DFT results

crystal  symmetry  case  functional  remark  result
ZrS₂I₂  -  2D form  HSE12  -  computed widest gap near the Fermi level 2.721 eV; computed gap between filled and empty levels 2.721 eV
hexagonal ZrTiGe(101̄0) slab  P6̄2m, hexagonal  6.1 Å film  r²SCAN  -  work function 3.70 eV
AgPd23Cu8B4  P4mm  -  r²SCAN+rVV10  -  density of states within about 0.4 eV of the Fermi level 0.483 states/eV per atom
trigonal Ca₂PdPtO₆  P312, trigonal  -  GGA-PBEsol  -  transverse speed of sound in a polycrystal 2.789 km/s; elastic Debye temperature 390.3 K
triclinic CsSnGaF₆  P1, triclinic  neutral gallium self-interstitial, 27-atom cell, from the pure elements  GGA-PBEsol  -  formation energy 2.00 eV
orthorhombic Y₇Co₂Te₂  Imm2, orthorhombic  selenium atom occupying a tellurium lattice site (8-fold site), 1 in 6  GGA-PBEsol  -  substitution energy -0.62 eV
NaFeSO4F  P-1  H substituting for O (site 4 of 4), 1 in 16  HSE  doubtful  computed widest gap near the Fermi level 2.141 eV
monoclinic Zn₂CdHgTe₂Se₂  C2, monoclinic  -  PBEsol+D3  doubtful: it includes the strain energy of another functional's geometry  formation energy -0.30 eV/atom
tetragonal NbRhPtCu(100) slab  I4̄m2, tetragonal  5.9 Å film  r²SCAN+D3(BJ)+SOC  doubtful: it includes the strain energy of another functional's geometry  surface energy 3.17 J/m2
monoclinic Sr₂O₅I  C2, monoclinic  -  SevenNet-0 (machine-learned potential)  -  formation energy -1.80 eV/atom
tetragonal Na₂TlPO₄  I4̄2m, tetragonal  -  r²SCAN  -  mean electron effective mass 0.67 m_e
rhombohedral Hf₂PtNiSi₂(112̄0) slab  R3m, rhombohedral  10.4 Å film  LDA  doubtful: it includes the strain energy of another functional's geometry  surface energy 2.44 J/m2
trigonal Cd₂Hg₂SSe₃  P3m1, trigonal  -  HSE  -  computed widest gap near the Fermi level 0.573 eV; computed gap between filled and empty levels 0.573 eV
tetragonal PtAg₈(001) slab  I4/mmm, tetragonal  6.0 Å film  HISS  doubtful  density of states within about 0.2 eV of the Fermi level 0.287 states/eV per atom
ZrTe2S  P21/m  -  LDA  -  volume 24.6 Å³/atom
hexagonal SrAl₂P₂  P6₃/mmc, hexagonal  lead atom occupying an aluminum lattice site, 1 in 12  GGA-PBEsol  doubtful  net spin moment of the cell 0.249 μB; largest spin moment on one atom 0.017 μB